Calculated properties

non-crystalline InGaZnO$_4$, O atom (bonded to 1 In, 1 Ga and 2 Zn; 3.04 Å from the defect) at an O vacancy holding one H (charge -1; as H on metal; the missing O was bonded to 1 In, 1 Ga and 1 Zn; nearest metals In at 1.9 Å, Ga at 2.1 Å, Zn at 2.1 Å, Ga at 2.8 Å and Ga at 3.2 Å) by DFT-r2SCAN (remark: such values missed their lab check; a learned potential made the glass; it may ionize in a larger cell; metals trap two of the electrons, and in HSE06 such forms are almost never as stable as charge +1) → quadrupole coupling C_Q of ¹⁷O -3.05 MHz, field-gradient asymmetry η 0.49
non-crystalline Al$_2$O$_3$ carrying 7.2 OH per nm² of surface, Cl atom (in C3H7Cl2Si; bonded to Si; one of 2 alike) of reacted Si(nPr)Cl3 (split into C3H7Cl2Si (on O) and Cl (with no bond to the surface)), coverage 0.90 per nm² by r2SCAN+rVV10 (remark: one small patch, and a learned potential made the glass; the surface is metastable, as it has a lower form; other products may be lower) → bond length Cl-Si 2.05 Å, height above the adsorbate-free surface's top heavy atom 0.6 Å
quartz (SiO$_2$) (P3$_2$21, #154), carbon dopant on a silicon site neighboring a copper interstitial defect (C$_{Si}$–Cu$_{i}$), charge +2, spin 1/2, about C1 symmetry, nucleus: O with 2 Si at 1.62 to 1.64 Å, 2.49 Å from the atom with the most spin by DFT-HSE06 → isotropic ¹⁷O hyperfine coupling a -6.58 MHz, axial ¹⁷O hyperfine coupling b (A∥ = a + 2b) -1.81 MHz, quadrupole coupling eQVzz/h of ¹⁷O -4.90 MHz, field-gradient asymmetry η 0.71, net spin on the atom (in its Voronoi cell) 0.007 electrons, net s spin on the atom (in its PAW sphere) 0.001 electrons
elementary step CH$_2$CHCO* + O* → CH$_2$CCO* + OH* on Rh(111) by rev-vdW-DF2 → C-H distance in the transition state (breaking bond) 1.42 Å, H-O distance in the transition state (forming bond) 1.27 Å, magnitude of the transition state's imaginary frequency (rigid slab) 1613 cm-1, net Bader charge on the adsorbate in the transition state -0.86 e, zero-point correction to the forward barrier -0.17 eV
host Al-O bond close to the interface of an amorphous Al$_2$O$_3$ film on amorphous SiO$_2$, 0.6 Å into the amorphous Al2O3 from interface 1, total charge 0, reaction: Al-O + H2 → Al-H + H-O by HSE06 + transition-state theory with a kT/h prefactor (remark: one path at one site in one model; not checked against measurements) → log10 of the zero-point-corrected forward rate per second (at 125 °C) -11.3, log10 of the zero-point-corrected forward rate per second (at 400 °C) -1.2, log10 of the zero-point-corrected reverse rate per second (at 125 °C) 4.9, log10 of the zero-point-corrected reverse rate per second (at 400 °C) 8.4
zincblende InSb, germanium dopant on an antimony site (GeSb), in the growth that favours it most, with chemical potentials relative to the elements of 0 eV for Ge and -0.41 eV for Sb by r2SCAN+rVV10 with HSE06 band edges (remark: an unsure finite-size correction; not checked against measurements) → formation energy with Fermi level at valence band top (charge -1) 0.67 eV, formation energy with Fermi level in mid gap 0.48 eV
gas-phase protolysis MoOF4 + HN(CH3)2 → MoO(N(CH3)2)F3 + HF by PW6B95-D3(BJ)//ωB97X-D3(BJ) (remark: the same calculation in ωB97M-V missed its lab check on transition metals' reaction enthalpies) → reaction enthalpy at 298 K -0.5 kJ/mol
dissociative attachment (e + ZrBr → Zr + Br⁻, gas phase) by ωB97M-V//ωB97X-D3(BJ) (remark: not checked against measurements; a ground state's spin is unsure; an atom's spin-orbit lowering may be too small) → thermochemical threshold energy at 0 K 0.67 eV
Au adatom on freestanding monolayer 1T-ZrSe$_2$ by rev-vdW-DF2 (remark: not checked against measurements) → binding energy of the free neutral atom to the sheet (positive if bound) 1.89 eV
the bcc W(110) / CsCl-type NiAl(110) junction, listed from the bottom up, matched at 6:4 surface cells, strained by up to 2.2%, each crystal's close-packed rows turned from the last one's by 16° by DFT-r2SCAN (remark: an idealized interface) → net Bader charge per area of the lower W -2.0 e/nm², net Bader charge per area of the upper NiAl 2.0 e/nm²
hexagonal GaN, gadolinium dopant on a gallium site (GdGa), neutral, 1e20 defects/cm³ by PBEsol (partly with r2SCAN force constants) + T-matrix and Boltzmann transport (remark: the same calculation in r2SCAN missed its lab check; from a small supercell, whose images affect the defect strongly) → mean phonon-defect scattering rate from the mass change alone (1 THz) 0.086 ns⁻¹, mean phonon-defect scattering rate from the mass change alone (1.5 THz) 0.52 ns⁻¹, mean phonon-defect scattering rate from the mass change alone (2 THz) 2.2 ns⁻¹, mean phonon-defect scattering rate from the mass change alone (3 THz) 35 ns⁻¹, mean phonon-defect scattering rate from the mass change alone (4 THz) 71 ns⁻¹, mean phonon-defect scattering rate from the mass change alone (6 THz) 27 ns⁻¹
orthorhombic HfO$_2$ (Pca2$_1$, #29), palladium dopant on a hafnium site (PdHf) by r2SCAN with HSE06 band edges (remark: less sure for a partly filled d or f shell; a charge may not be stable; the carriers may be the host's own; the host's gap may be too narrow) → transition level above valence band (+2/+1) 0.17 eV, transition level below conduction band (+2/+1) 5.91 eV
Pd (Fm-3m), interstitial Cl, most stable site, Cl next to 6 Pd, Cl taken from HCl with release of H2 by PBEsol on rescaled r2SCAN geometries (remark: not checked against measurements; run without spin, though r2SCAN would give the crystal moments) → solution energy (without zero-point energy) 4.26 eV, solution energy (with zero-point energy from r2SCAN) 4.27 eV
gas-phase dissociative electron attachment e⁻ + 1-C4F8 → CF3CF2CFCF + F⁻, parent molecule: octafluoro-1-butene by r2SCAN-D4//ωB97X-D3(BJ) (remark: not checked against measurements) → thermochemical threshold energy at 0 K 2.02 eV
reactant complex of the gas-phase reaction Si(CH3)3(N(CH3)2) + HOSiH2OSiH2OH → Si(CH3)3(OSiH2OSiH2OH) + HN(CH3)2, singlet; path: proton relay through the neighboring OH; second reactant: a molecular model of a pair of neighbouring silanols; surface modeled: silica by PBE0-D3(BJ)//ωB97X-D3(BJ) (remark: not checked against measurements) → enthalpy at 298 K relative to the separated reactants -53.9 kJ/mol
gaseous IrI(CO), name: carbonyliodoiridium by ωB97M-V//ωB97X-D3(BJ) (remark: a ground state's spin is unsure) → ground-state spin multiplicity 3
the coincidence interface of Cu(111) with two sheets of 2H-MoS2, matched at 19:12 surface cells, rotated by 6.6°, MoS2 strained by -0.2% and -0.2% by r2SCAN+rVV10 (remark: the same calculation in r2SCAN missed its lab check; an idealized interface) → work of adhesion 1.04 J/m²
an isolated pair of neutral Tc and Pd atoms, lowest electronic state found by scalar-relativistic r2SCAN → energy of the next electron configuration found above the lowest (1.3 Å apart) 0.43 eV, energy of the next electron configuration found above the lowest (1.4 Å apart) 0.43 eV, energy of the next electron configuration found above the lowest (1.5 Å apart) 0.12 eV, energy of the next electron configuration found above the lowest (1.6 Å apart) 0.15 eV, energy of the next electron configuration found above the lowest (1.8 Å apart) 0.42 eV
Si–Si bond cleavage in the silicon cluster model SiH(SiH$_3$)$_2$-SiH$_3$ by HF and acetic acid in aqueous solution, 3 further explicit waters, etchant at 1 mol/L, its parts already together, associative path by ωB97M-V/C-PCM//B3LYP-D4 (remark: this method missed its lab check) → Gibbs energy barrier at 25 °C (largest rise from the reactants or any minimum reached first) 136.3 kJ/mol, log10 of the Eyring rate per bond in s⁻¹ (25 °C, 1 mol/L of preassociated etchant) -11.1
cassiterite (SnO$_2$), yttrium dopant on a tin site (YSn), charge -1, no free-carrier scattering, 1e20 defects/cm³, averaged over directions by PBEsol (partly with r2SCAN force constants) + T-matrix and Boltzmann transport (remark: the same calculation in r2SCAN missed its lab check on dopants that give free carriers; the defect's scattering is probably a little low) → reduction of the lattice thermal conductivity at 300 K 14 %, added thermal resistivity at 300 K 4.1 m K/kW
wurtzite AlN (P63mc), Ni migration by the interstitial mechanism, path: the lowest for long-range travel within one plane, charge +2 by DFT-HSE06 (remark: the supercell may bias an open shell's anisotropy; not checked against measurements) → slope of the migration barrier with tensile biaxial strain in the (001) plane 91 meV/%, slope of the migration barrier with tensile strain under uniaxial stress along [100] (minimum over orientations) 27 meV/%, slope of the migration barrier with tensile strain under uniaxial stress along [100] (maximum over orientations) 35 meV/%
electron-induced heterolytic cleavage RuI$_2$(CO)$_4$ → RuI(CO)$_4$⁺ + I⁻ in the gas phase by r2SCAN-D4//ωB97X-D3(BJ) (remark: not checked against measurements) → thermochemical threshold energy at 0 K 6.67 eV
gas-phase abstraction TiCpCl3 + CH3 → TiCpCl2 + CH3Cl by transition-state theory with Eckart tunneling on ωB97M-V//ωB97X-D3(BJ) (remark: not checked against measurements) → log10 of the reaction probability per collision (100 °C, high-pressure limit) -10.5, log10 of the reaction probability per collision (200 °C, high-pressure limit) -9.3, log10 of the reaction probability per collision (300 °C, high-pressure limit) -8.4, log10 of the reaction probability per collision (400 °C, high-pressure limit) -7.8
reaction Al(CH3CH(CH2)CH3)(CH3)* → Al(CH3CH(CH2)CH3)* + CH3* on Al-terminated γ-TiAl(110) by rev-vdW-DF2 (remark: this method puts whole depositions too far uphill) → reaction energy (each species adsorbed separately) -0.04 eV
wurtzite AlN co-doped with Mg (8.33% of cation sites) and Zr (8.33% of cation sites), (0001) film at +3% biaxial strain, one quasi-random Al40Mg4Zr4N48 cell by r2SCAN+rVV10 (remark: not checked against measurements) → lattice constant a 3.269 Å, lattice constant c 4.874 Å
gaseous Se(OEt), name: ethoxoselenium by ωB97M-V//ωB97X-D3(BJ) → Se 4p share of the orbital emptied by vertical ionization 92 %, O 2p share of the orbital emptied by vertical ionization 5 %, root-mean-square radius of the orbital emptied by vertical ionization 1.4 Å
clean copper (111) surface, inhibitor layer of butyl(dimethylamino)dimethylsilane (bound by SiMe2(nBu)(NMe2) → SiC8H20N* + ½ H2), 1.48 nm² cell, 0.7 molecules per nm² by r2SCAN+rVV10 → work function 3.93 eV
gas-phase ion-pair formation e⁻ + PbMe2 → PbMe⁺ + CH3⁻ + e⁻ by ωB97M-V//ωB97X-D3(BJ) (remark: not checked against measurements) → thermochemical threshold energy at 0 K 8.56 eV
non-crystalline In$_2$O$_3$, O atom (bonded to 4 In at 2.15 to 2.37 Å), defect-free, quenched sample 4 by LAK on r2SCAN geometries (remark: such values missed their lab check; a learned potential made the glass) → quadrupole coupling C_Q of ¹⁷O -1.46 MHz
monoclinic Hf$_{0.5}$Zr$_{0.5}$O$_2$, space group P21/c, with La on 6.25% and Ta on 6.25% of cation sites, clamped to the polar phase's (001) plane at 0% biaxial strain, in its own lowest orientation, one quasi-random Hf14Zr14La2Ta2O64 cell by DFT-r2SCAN (remark: not checked against measurements) → mean static permittivity (at fixed strain) 20.6, static permittivity normal to the film (at fixed strain, with its long axis along the film's normal and its twofold axis in the film's plane) 17.0, mean optical permittivity 4.77, lowest principal static permittivity (at fixed strain) 16.7, middle principal static permittivity (at fixed strain) 22.3, highest principal static permittivity (at fixed strain) 22.9
MFM capacitor at V = 0 (film: Pca21 HfO$_2$ (001), both electrodes: TiB$_2$ (0001) with B termination), 8 cation planes thick, AlB2-type TiB2 strained to fit the film, abrupt single-domain model, polarization counted from cubic fluorite, planes counted from the interface that the polarization points away from by r2SCAN+rVV10 (remark: not checked against measurements) → density of states at the Fermi level in cation plane 7 0.0032 per eV per cation, density of states at the Fermi level in cation plane 8 0.073 per eV per cation
bare W(110), surface W atom (bonded to 10 W, and to 3 C of the adsorbate; 0.1 Å above the adsorbate-free surface's top heavy atom) beside reacted PhSH (split into C6H5S (on W) and H (on W)), coverage 0.88 per nm² by r2SCAN on r2SCAN+rVV10 geometries (remark: other products may be lower) → Bader charge of W (ground state) 0.32 e, Bader charge of W (with the core hole, counting its charge) -0.28 e